DFT results

Task: estimate the DFT-r2SCAN result for a Zn atom (bonded to 4 O; 3.39 Å from the defect) at interstitial H (charge -1; as H on metal; nearest metals Ga at 1.5 Å, Ga at 2.5 Å, Ga at 2.6 Å, Zn at 3.2 Å and Ga at 3.4 Å) in low-density a-InGaZnO<sub>4</sub> model with ρ = 5.53 g·cm⁻³ (remark: not checked against measurements; a learned potential made the glass; usually not the lowest form at this charge; includes a lasting rearrangement of the glass; without the cell's charged background, about 0.2 eV higher per unit of positive charge; with the core hole its sign may differ).
Answer: Zn 1s XPS binding energy shift (initial-state approximation) referenced to the mean of all Zn sites in the defect-free film 0.01 eV and Zn 1s binding energy shift in the initial-state approximation, relative to the same atom without the defect -0.01 eV

Q: What does DFT-r2SCAN give for a Zn atom (bonded to 4 O; 3.54 Å from the defect) at interstitial H (charge +1; as a hydroxyl; nearest metals Zn at 2.5 Å, In at 2.6 Å, Zn at 2.6 Å, Zn at 2.6 Å and Zn at 2.6 Å) in indium zinc oxide (amorphous, 1 In per 3 Zn) (remark: not checked against measurements; a learned potential made the glass; without the cell's charged background, about 0.2 eV higher per unit of positive charge; with the core hole its sign may differ)?
A: The Zn 1s XPS binding energy shift (initial-state approximation) referenced to the mean of all Zn sites in the defect-free film is 0.10 eV and the Zn 1s binding energy shift in the initial-state approximation, relative to the same atom without the defect is 0.01 eV.